Computed values

Formula & Symmetry & Theory & Alloy formation enthalpy from the P-62m parent compounds Ti3Pd3Ge2Si and Ti3Pt3Ge2Si [meV/atom] \\
\hline
Pt2PdTi3Ge2Si & Amm2 & r2SCAN-L & -4.881 \\